DFT results

| Compound | Case | Method | Lowest Wiberg bond order from Sb to the ligand's carbonyl O | Highest Wiberg bond order from Sb to the ligand's carbonyl O | Lowest Wiberg index between antimony and a hydroxo ligand | Largest Wiberg index between antimony and any coordinated OH⁻ |
|---|---|---|---|---|---|---|
| [Sb(C5H7O2)(OH)2] species in an aqueous medium | seesaw, singlet, ligand bound by 2 carbonyl O; ligand, in any protonation state: acetylacetonate | ωB97M-V/SMD//B3LYP-D4 with no outer waters | 0.26 | 0.49 | 0.65 | 0.70 |